When an O atom (bonded to 3 In and 1 Ga; 3.38 Å from the defect) at interstitial H (charge -1; as H on metal; nearest metals In at 1.8 Å, In at 2.0 Å, Ga at 3.1 Å, Ga at 3.5 Å and Ga at 3.7 Å) in amorphous ternary oxide containing indium and gallium in a mole ratio of 1 to 1 is calculated with DFT-r2SCAN (remark: such values missed their lab check; a learned potential made the glass; usually not the lowest form at this charge), the ¹⁷O quadrupole coupling C_Q (eQV_zz/h) is 1.96 MHz and the asymmetry parameter of the nuclear quadrupole interaction is 0.61.

When Pt on a lattice site (PtC) in cubic diamond (C) (most stable geometry for each charge state) is calculated with DFT-r2SCAN (remark: the spin is unsure), the trap level E_t − E_v (0/1+) is 2.05 eV, the pressure coefficient of the (+1/0) transition level relative to the valence band maximum is 3 meV/GPa and the pressure coefficient of E_C − ε(+1/0) is 2 meV/GPa.

We ran r2SCAN+rVV10//rev-vdW-DF2 on the dissociation of SiH3CH3* into CH3* and SiH3* on the Si-terminated CoSi2(111) slab precovered by CH2CHCH2 at 6.3 per nm² (surface cell area 1.12 nm²) (remark: the same calculation in rev-vdW-DF2 missed its lab check on clean surfaces' barriers; the surface itself rearranges; the layer rearranges into a higher form than its reference, and a lower one may exist; the barrier may be too high, as the path starts above the reactants' lowest state; a structure isn't fully relaxed; the search may have missed a lower arrangement of the layer; the barrier may be too low, as DFT didn't follow the whole path) and found that its reverse activation energy relative to the separately adsorbed products is 2.44 eV.

When the band of the N-N stretch of NH2 bonded to Mo and N (mixed with the skeletal bend at Mo bonded to 10 Mo and N; one mode per cell) at the reacting site after the step N2H4 → NHNH2* + H* (N2H4 dissociates at a bond to H) on pristine Mo(110) (cell area 1.1 nm²) is calculated with DFT-PBEsol (remark: such values missed their lab check in r2SCAN+rVV10; the product may have lower forms), the harmonic wavenumber is 915 cm⁻¹.

We ran r2SCAN+rVV10 on the reaction O-AlMe(OiPr)* + H2O2 → O-Al(OMe)(OiPr)* + H2O (oxidant's insertion; following O-H* + AlMe2(OiPr) → O-AlMe(OiPr)* + CH4; the grafted Al is bonded to one O and one OH of the surface) on α-cristobalite SiO2(101) with 4.9 single silanols per nm² (1.63 nm² cell) and found that its zero-point vibrational energy (ZPVE) correction to the barrier from the adsorbed state is -0.14 eV, its ΔZPE (separated reactants → transition state) is -0.06 eV, its ZPE correction to E_ads (before reaction) is 0.08 eV and its ZPE correction to the reaction energy from separated reactants to separated products is 0.03 eV.

We ran ωB97M-V//ωB97X-D3(BJ) on the reactant complex (RC) of the oxidative addition Ru(CO)3(g) + H2S(g) → RuH(SH)(CO)3(g) (singlet spin state) (remark: not checked against measurements) and found that its ΔH(298 K) relative to separated reactants is -110.7 kJ/mol.

We ran r2SCAN+rVV10 on the band of the torsion of OH bonded to Hf (mixed with the Hf-O stretch of OH bonded to Hf; motion of the slab's own bonds; 3 modes per cell) at the reacting site before the step O-H* + HfI4 → O-HfI3* + HI on hydroxylated monoclinic HfO2(-111), with 2.3 terminal OH and 2.3 bridging OH per nm² (1.3 nm² cell) (remark: such values missed their lab check in r2SCAN+rVV10; less sure, as it couples to atoms that were held) and found that its harmonic vibrational frequency of the band's lowest mode is 528 cm⁻¹ and its highest harmonic frequency in the band is 536 cm⁻¹.

When AlH3(N(CH3)3) adsorbed on Al/Co-terminated CoAl(110) precovered with 6.6 Cl per nm² (surface cell area 0.91 nm²) is calculated with RPBE//rev-vdW-DF2 (remark: the same calculation in rev-vdW-DF2 missed its lab check on clean surfaces; the layer rearranges into a higher form than its reference, and a lower one may exist; it may split as it lands), the coverage-induced change in adsorption energy from the clean surface (positive if weaker) is 0.94 eV.

We ran DD-PBE0 on HSE06 geometries on Cl on O's site next to N on O's site in monoclinic ZrO2 (P21/c) (charge +1, spin 1/2, on the O site with 3 Zr at a mean 2.09 Å and the O site with 3 Zr at a mean 2.09 Å, about C1 symmetry, nucleus: Zr with 5 O at 2.05 to 2.19 Å, 1 N at 2.23 Å and 1 Cl at 2.45 Å, 2.23 Å from the atom with the most spin) (remark: this charge is never the stable one; the isotropic part is numerically unsure by about 3 MHz; the isotropic part lacks core polarization) and found that its ⁹¹Zr isotropic hyperfine coupling constant is 9.43 MHz.

We ran DFT-r2SCAN on As on N's site next to P on N's site in wurtzite GaN (P63mc) (charge 0, C1 symmetry) and found that its average distance between the defect P atom and 4 neighboring Ga atoms is 2.196 Å and its total spin magnetic moment is 0 μB.

We ran r2SCAN+rVV10 on Ca-doped polar orthorhombic Hf0.5Zr0.5O2 (Pca2₁) with Ca on 6.25% of cation sites and charge-compensating vacancies on 3.12% of O sites ((111) film with ε_xx = ε_yy = +2% in the film plane, one Hf15Zr15Ca2O62 SQS supercell, homogeneous reversal, former spacer layers carrying the polarization afterwards and former polar layers acting as spacers) (remark: this method missed its lab check; real films switch at far lower fields) and found that its intrinsic coercive field from the maximum slope of the switching path, forward is 5.8 MV/cm and its E_c (intrinsic, max. path slope, backward) is 3.0 MV/cm.

When an O atom (neighbours Ga at 1.87 Å (which has 4 O), Ga at 1.93 Å (3 O), Zn at 2.10 Å (4 O); 2.94 Å from the defect) at an O vacancy (charge 0; the missing O was bonded to 2 Ga and 1 Zn; nearest metals Ga at 1.2 Å, Ga at 1.6 Å, Zn at 2.1 Å, Zn at 2.8 Å and Ga at 3.2 Å) in amorphous Ga-Zn oxide (Ga:Zn = 1:1) (1 eV broadening, energy scale calibrated to ZnO's measured peak) is calculated with LAK with a full core hole on r2SCAN geometries (remark: such values missed their lab check; a learned potential made the glass), the O K-edge absorption onset at a cross section of 0.25 Mb is 532.21 eV, the O K-edge XAS intensity-weighted average energy (IWAE, 528–548 eV) is 538.43 eV, the X-ray absorption peak energy E_p (O K edge, 1st of 2 peaks) is 534.7 eV and the energy of the 2nd of 2 peaks in the O K-edge XANES is 537.7 eV.